Computed values

r²SCAN+rVV10 run on clean Si(001)-2×1, band of the rock of SiH2 bonded to two Si (mixed with the wag of H bonded to two Si; motion of the slab's own bonds; one mode per cell) at the reacting site after the step Si2H6(g) → Si2H5* + H* (at the two atoms of one dimer (bare Si and bare Si)), 2.4 nm² cell (remark: the product may have lower forms) finished: band position (harmonic approximation) = 489 cm-1